[GGA-PBEsol] V5Nb3 (Cmmm): average volume per atom = 14.7 Å³/atom
[GGA-PBEsol] ZnCuOS (P3m1): average volume per atom = 14.2 Å³/atom
[GGA-PBEsol] Au4In4Te3Se5 (P1): average volume per atom = 29.8 Å³/atom
[GGA-PBEsol] CaMgO6 (C2): average volume per atom = 10.6 Å³/atom
[HSE12s] Ti4C2SnPb (P2/m): average volume per atom = 15.1 Å³/atom
[revTPSS] K2SiAsP (Ima2): average volume per atom = 28.8 Å³/atom
[r²SCAN] Ag2SiSe3 (Cm): average volume per atom = 24.6 Å³/atom
[r²SCAN] Ba3NiRu2Ir3As6 (F222): average volume per atom = 21.3 Å³/atom
[GGA-PBEsol] Cu2BaP4 (I4/mmm): average volume per atom = 18.5 Å³/atom
[GGA-PBEsol] Zn4RuLa2 (P4/nmm): average volume per atom = 19.2 Å³/atom
[GGA-PBEsol] TiNb2Ga4 (I4/mmm): average volume per atom = 16.4 Å³/atom
[MACE-MPA-0 (machine-learned potential)] V2TaHfGe2 (Cmcm): average volume per atom = 15.9 Å³/atom